First-principles data

Ge2Se3S (space group P1) was studied in r2SCAN (remark: doubtful: it includes the strain energy of another functional's geometry), where its ΔH_mix relative to GeSe2 (Fdd2) and GeS2 (Fdd2) equals 1.841 meV/atom.